First-principles data

1. Amm2 KNbO3(010) on P42/mnm SnO2(100): r²SCAN+rVV10 with HSE06 band edges valence offset (film less substrate) 0.225 eV, conduction offset (film less substrate) 0.663 eV
2. fluorite ThO₂(110) on top of cubic GaAs(110): r²SCAN+rVV10 with HSE06 band edges valence offset (film less substrate) -3.48 eV, conduction offset (film less substrate) 1.24 eV
3. C49 ZrSi₂(010)/orthorhombic Ca₃SiO(100) Schottky contact: r²SCAN+rVV10 with HSE06 band edges (remark: this method failed a lab check: a barrier's change between two metals on one substrate) electron barrier 0.911 eV, hole barrier -0.358 eV
4. trigonal Ni₂In₃(0001) on rhombohedral Y₂C(0001): r²SCAN+rVV10 work of separation 2.40 J/m², shortest distance across 3.00 Å, contact potential 0.0990 eV
5. cubic LaPb₃(100) on orthorhombic AuSn₄(001): r²SCAN+rVV10 work of separation 1.35 J/m², shortest distance across 3.11 Å, contact potential -0.970 eV
6. monoclinic Al₂O₃(100) on top of cubic CuBr(100): r²SCAN+rVV10 with HSE06 band edges valence offset (film less substrate) -2.51 eV, conduction offset (film less substrate) 1.94 eV
7. cubic NiAl(110) on cubic Rb₂Se(110): r²SCAN+rVV10 (remark: this method failed a lab check: work of separation) work of separation 0.704 J/m²
8. cubic FeCo(110) on cubic C(110): r²SCAN+rVV10 shortest distance across 2.07 Å
9. ordered Ba₀.₅Ca₀.₅I₂ (space group P2/c, #13): r²SCAN+rVV10 work of adhesion to Ag(001) by r2SCAN+rVV10 0.35 J/m², energy of the interface with Ag(001) by r2SCAN+rVV10 1.16 J/m², wetting ratio with Ag(001) by r2SCAN+rVV10 0.14
10. fcc Ag(111) on rhombohedral MnTiO₃(0001): r²SCAN+rVV10 (remark: this method failed a lab check: work of separation) work of separation 1.05 J/m²
11. trigonal GaPO₄(0001) on rhombohedral ZnPdF₆(0001): r²SCAN+rVV10 work of separation 1.92 J/m², shortest distance across 1.88 Å, interface dipole 1.15 eV
12. cubic CaSe(100) on trigonal Ag₂BaS₂(101̄1): r²SCAN+rVV10 work of separation 0.735 J/m², shortest distance across 2.70 Å, interface dipole 0.330 eV
13. cubic NiAl(110) on NaTl-type LiGa(110): r²SCAN+rVV10 work of separation 2.02 J/m², shortest distance across 2.43 Å, contact potential 0.834 eV
14. orthorhombic SrHfO₃(001) on top of orthorhombic BaMgF₄(010): r²SCAN+rVV10 with HSE06 band edges valence offset (film less substrate) 2.70 eV, conduction offset (film less substrate) -1.02 eV
15. PtTeS/WSeS van der Waals heterostructure: HSE06 with r²SCAN's spin-orbit shift theoretical lower sheet's gap 1.90 eV, theoretical upper sheet's gap 1.23 eV
16. Chevrel-phase Mo₃Te₄: r²SCAN density 7.17 g/cm³, energy above competing phases -42 meV/atom, cohesive energy 4.01 eV/atom, states at Fermi level 0.31 per eV per atom
17. stannite Cu₂CdSnTe₄(001) on tetragonal CdZnTe₂(001) [zincblende (100)]: r²SCAN+rVV10 work of separation 0.804 J/m², shortest distance across 2.57 Å, interface dipole -0.441 eV
18. GaN covered by a-Si₀.₈Zn₀.₂O₁.₈: r²SCAN with hybrid band edges (remark: a learned potential made the glass; this method failed a lab check: barrier for electrons) electron barrier 2.66 eV
19. Ga₂GeO₅ (space group Pnnm, #58): DD-r²SCANH with spin-orbit coupling excess of the least direct gap over the band gap by DD-r2SCANH 0.00 eV
20. hexagonal Hf(0001) on hexagonal LaSeF(0001): r²SCAN+rVV10 shortest distance across 2.57 Å, interface dipole -0.00953 eV
21. R-3m Pt3Te4(0001) on Pnma GeS(100): r²SCAN+rVV10 shortest distance across 3.28 Å, interface dipole 0.0766 eV
22. cubic PbTe(111) on rhombohedral KNdTe₂(0001): r²SCAN+rVV10 work of separation 0.839 J/m², shortest distance across 3.39 Å, interface dipole 2.68 eV
23. AsPd₆ (space group P4/mmm, #123): r²SCAN net magnetic moment 0.00 μB per atom
24. R-3m TlBiTe2(01-12) on R-3c Al2O3(0001), fit 2: r²SCAN+rVV10 with HSE06 band edges valence offset (film less substrate) 3.85 eV, conduction offset (film less substrate) -4.15 eV